formula  case  functional  substitution energy E_sub [eV]
β-PbO₂  copper-on-lead substitution, 1 out of 8  MACE-MPA-0 (machine-learned potential)  3.14